Simulation summary

SrIrGa4 (Pmma) | r²SCAN | ratio of absorption cross-section to particle volume for a small sphere suspended in water at wavelengths of 400 to 700 nm 12 μm²/μm³ | ratio of absorption cross-section to particle volume for a small sphere suspended in water at wavelengths of 700 to 1350 nm 4.5 μm²/μm³
Ca₄NH₅ (Immm) | r²SCAN | hull distance 52 meV/atom | atomisation energy per atom 3.21 eV atom⁻¹ | ρ_calc 1.98 g/cc
CdTh(AsO₄)₂ (I4̄m2) | r²SCAN shifted to the HSE06 gap | photon energy hν at the 1 per micron onset of direct absorption 5.56 eV | theoretical absorption onset relative to the band gap 0.47 eV | photon energy hν at the 10 per micron onset of direct absorption 6.17 eV | optical absorption coefficient for vertical transitions at a wavelength of 589 nm 0.00 per μm | limiting efficiency of a 0.5-micrometre-thick solar cell based on the direct absorption spectrum 0.0 %
C₁₇H₂₁NO (P1̄) | r²SCAN+rVV10 | V/N 8.0 Å3/atom
HoNiBi (F-43m) | r²SCAN | closest Ho–Ni contact distance 2.77 Å | closest Ni–Bi contact distance 2.77 Å
MgV₅O₁₂ (P1) | r²SCAN+U | elastic stiffness constant C45 -3.5 GPa | elastic stiffness constant C46 -2.4 GPa | elastic stiffness constant C56 -0.9 GPa
AgAsS₂O₈ (R3̄) | HSE | theoretical minimum direct band gap 5.12 eV | theoretical band gap including spin-orbit coupling 4.88 eV
Mg₃Ir₂CuIn₃ (P6̄2m) | r²SCAN | average Bader charge of Mg 1.60 e | average Bader charge of Ir -2.00 e | average Bader charge of Cu -0.71 e | average Bader charge of In -0.03 e
tilasite (CaMg(AsO₄)F) | r²SCAN (remark: elastically unstable) | elastic stiffness constant C11 171 GPa | elastic stiffness constant C12 57.0 GPa | elastic stiffness constant C13 44.8 GPa | elastic stiffness constant C22 221 GPa | elastic stiffness constant C23 59.6 GPa | elastic stiffness constant C33 144 GPa
Cu3Au4Ga (Pmma) | r²SCAN | occupation n_4p per Ga atom 2.7 | Ga 4p-band center vs. EF (occupied states) -4.46 eV
Tl₂TiS₄ (Pbca) | r²SCAN+rVV10 | V/N 23.8 Å3/atom
Hf₃FeAl₃Si₂ (P6̄2m) | r²SCAN | mean Hf Bader volume 14.7 Å3 | mean Fe Bader volume 25.2 Å3 | mean Al Bader volume 8.3 Å3 | mean Si Bader volume 25.1 Å3
Zr₇Bi (Fm3̄m) | r²SCAN | imaginary part of the interband dielectric function at 0.5 eV 100 | imaginary part of the interband dielectric function at 0.75 eV 60 | imaginary part of the interband dielectric function at 1 eV 30 | imaginary part of the interband dielectric function at 1.25 eV 22 | imaginary part of the interband dielectric function at 1.5 eV 22 | imaginary part of the interband dielectric function at 2 eV 20
RaBeH₄ (Ama2) | r²SCAN shifted to the HSE06 gap | RI at 589 nm (along a) 1.87 | refractive index at 589 nm for light polarized along b 1.84 | real part of the refractive index for E ∥ c at 589 nm 1.85
ZrVFe (Imma) | r²SCAN | Zr 4d PDOS at EF (states/eV/Zr atom) 0.63 | V 3d PDOS at EF (states/eV/V atom) 0.71 | Fe 3d PDOS at EF (states/eV/Fe atom) 0.46
HfTaFe (I4mm) | r²SCAN | Curie temp. 446 K | mean-field ordering temperature 574 K | paramagnetic Curie temperature θp 574 K | spin-wave bandwidth 515 meV